compound; symmetry; theory; result
BaLaTi2O6; P4/mmm; r2SCAN+U; "La quadrupolar coupling magnitude 5.45 MHz; position of the highest-frequency peak in the lanthanum NQR spectrum 1.17 MHz"
InCu3BaS4; Ama2; r2SCAN meta-GGA; "In quadrupolar coupling magnitude 125 MHz; position of the highest-frequency peak in the indium NQR spectrum 20.6 MHz"